DFT results

polar orthorhombic (Pca21) ZrO2 with Y on 6.25% of the cation sites and Mo on 3.12% of the cation sites, stress-free, one quasi-random Zr29Y2MoO64 cell, single domain, axis 1 the long one and 3 along the polarization as counted from fluorite / HSE (remark: not checked against measurements) / elastic constant C11: 279 GPa / elastic constant C22: 365 GPa / elastic constant C33: 372 GPa / elastic constant C23: 115 GPa / elastic constant C13: 76 GPa / elastic constant C12: 98 GPa
wurtzite GaN with Ca on 8.33% of the cation sites and Si on 8.33% of the cation sites, (0001) film at 0% biaxial strain, one quasi-random Ga40Ca4Si4N48 cell, single domain / GGA-PBEsol (remark: not checked against measurements) / elastic constant C11: 303 GPa / elastic constant C12: 120 GPa / elastic constant C13: 100 GPa / elastic constant C33: 324 GPa / elastic constant C44: 79 GPa
polar orthorhombic (Pca21) HfO2 with La on 6.25% of the cation sites and compensating vacancies on 1.56% of the O sites, (111) film at +3% biaxial strain, one quasi-random Hf30La2O63 cell, single domain, axis 1 the long one and 3 along the polarization as counted from fluorite / LDA (remark: not checked against measurements) / elastic constant C11: 250 GPa / elastic constant C22: 342 GPa / elastic constant C33: 349 GPa / elastic constant C23: 101 GPa / elastic constant C13: 66 GPa / elastic constant C12: 80 GPa
polar orthorhombic HfO2 (Pca2₁) with C on 3.12% of anion sites, charge-compensated by vacancies on 3.12% of O sites, zero external stress, Hf32C2O60 periodic cell, one domain, index 1 for the long axis and 3 for the polar axis, pointing along P relative to fluorite / HSE (remark: not checked against measurements) / elastic constant C11: 381 GPa / elastic constant C22: 404 GPa / elastic constant C33: 406 GPa / elastic constant C23: 132 GPa / elastic constant C13: 111 GPa / elastic constant C12: 148 GPa
polar orthorhombic (Pca21) HfO2 with K on 6.25% of the cation sites and compensating vacancies on 4.69% of the O sites, stress-free, one quasi-random Hf30K2O61 cell, single domain, axis 1 the long one and 3 along the polarization as counted from fluorite / r2SCAN+rVV10 (remark: not checked against measurements; the polar phase is strongly distorted) / elastic constant C11: 336 GPa / elastic constant C22: 361 GPa / elastic constant C33: 366 GPa / elastic constant C23: 126 GPa / elastic constant C13: 110 GPa / elastic constant C12: 129 GPa
wurtzite AlN with Mg on 25% of the cation sites and Zr on 25% of the cation sites, with the dopants confined to every second basal plane, stress-free, Al24Mg12Zr12N48 cell, single domain / HSE (remark: not checked against measurements) / elastic constant C11: 269 GPa / elastic constant C12: 120 GPa / elastic constant C13: 116 GPa / elastic constant C33: 189 GPa / elastic constant C44: 75 GPa
(Ca, Sn)-codoped w-AlN with Ca on 25% and Sn on 25% of cation sites, fully relaxed, single Al24Ca12Sn12N48 SQS, single domain / GGA-PBEsol (remark: not checked against measurements; the gap is narrow, which makes responses unsure) / elastic constant C11: 221 GPa / elastic constant C12: 106 GPa / elastic constant C13: 96 GPa / elastic constant C33: 204 GPa / elastic constant C44: 63 GPa
polar Pca2₁ ZrO2 containing Nd on 6.25% of cation sites together with compensating O-site vacancies on 1.56% of O sites, (111)-oriented film, ε = +2% (biaxial), one Zr30Nd2O63 special quasirandom structure, monodomain, x1 along the long cell axis, x3 along P referenced to fluorite / r²SCAN (remark: not checked against measurements) / elastic constant C11: 234 GPa / elastic constant C22: 335 GPa / elastic constant C33: 341 GPa / elastic constant C23: 100 GPa / elastic constant C13: 60 GPa / elastic constant C12: 77 GPa